Computed values

O-vacancy defect with 2 added F near the interface of amorphous SiO2 on amorphous InGaZnO4, model 2, 5.7 Å into the amorphous SiO2 from interface 2; r²SCAN (remark: one site in one model; not checked against measurements); interstitial-F binding energy (positive if bound) relative to 2 separate F_i 5.4 Å into amorphous SiO2, Fermi energy at the a-InGaZnO4 VBM 5.45 eV; EB (bound if positive) relative to 2 separate interstitial F atoms at 5.4 Å in a-SiO2, for EF = E_midgap(a-InGaZnO4) 6.96 eV; binding energy (positive if bound) relative to 2 separate atoms of interstitial F 5.4 Å into the amorphous SiO2, Fermi level at the CBM of amorphous InGaZnO4 7.84 eV